Calculated properties

Within r2SCAN+rVV10, an isolated Pb adatom on the bare GaN(10-10) surface (remark: this method missed its lab check on barriers; assumes that the spin changes freely along the path) is found to have an adatom migration barrier for hopping in the most favourable direction of 0.386 eV.
Within HSE06 hybrid DFT, an adatom of Cr on free-standing monolayer 1T-HfS2 (remark: such sites, shapes and spins missed their lab check) is found to have a net magnetic moment from spin at q = +2 of 4 μ_B, a dNN(Cr–S), q = +2 of 2.31 Å, a height of chromium above the surface atomic plane of the 2D layer (charge state +2) of 1.16 Å, a Bader charge on Cr (q = +2) of 1.26 e, a net magnetic moment from spin at q = +1 of 5 μ_B and a dNN(Cr–S), q = +1 of 2.40 Å.